[DFT-r2SCAN] α-aluminium fluoride, substitutional O impurity at the F site: distance from the O atom to its nearest neighbour, Al (charge +1) = 1.99 Å, displacement of the O atom from the lattice site (charge +1) = 0.16 Å
[r2SCAN+rVV10] In3AlAs4 in P-43m, O on As's site, an ordered alloy: distance from the O atom to its nearest neighbour, Al (charge -1) = 1.77 Å, displacement of the O atom from the lattice site (charge -1) = 0.77 Å